Crystal & Symmetry & System & Functional & Remark & Result & lab value \\
\hline
ordered In$_{0.1}$Ga$_{0.1}$Al$_{0.8}$P & Cm & - & PBE+D3(BJ) & - & hole mass (harmonic mean over directions) 0.477 m_e & - \\
ordered Cd$_{0.25}$Zn$_{0.75}$S$_{0.25}$Se$_{0.75}$ & R3m & ε_[1$\bar{1}$00] = -2%, uniaxial & DFT-LDA & - & hole mass (harmonic mean over directions) 0.243 m_e; energy relative to the unstrained cell 2.146 meV/atom; uniaxial stress, positive in tension -1.445 GPa & - \\
GaBAl$_{2}$N$_{4}$ & P3m1 & - & AM05 & - & hole mass (harmonic mean over directions) 0.717 m_e & - \\
Sc$_{2}$Ge$_{2}$O$_{5}$ & P$\bar{3}$m1 & - & r2SCAN+rVV10 & doubtful & hole mass (harmonic mean over directions) 1.070 m_e & - \\
27R-SiC & R3m & biaxially strained by +2% in the (0001) plane & GFN1-xTB (tight binding) & - & hole mass (harmonic mean over directions) 0.762 m_e; energy relative to the unstrained cell 13.36 meV/atom; mean in-plane stress, positive in tension 9.162 GPa & unstrained SiC (6H, P63mc): hole mass 1 m_e \\
B$_{2}$S$_{2}$Te & I4$_{1}$md & - & mBJ & - & hole mass (harmonic mean over directions) 0.980 m_e & - \\
ordered In$_{0.5}$Ga$_{0.5}$P & P3m1 & biaxially strained by +1.5% in the (0001) plane & DFT (PBE) & - & hole mass (harmonic mean over directions) 0.157 m_e; energy relative to the unstrained cell 4.534 meV/atom; mean in-plane stress, positive in tension 2.079 GPa & - \\
FeAsCl & Pmn2$_{1}$ & - & DFT (PBE) & - & hole mass (harmonic mean over directions) 1.529 m_e & - \\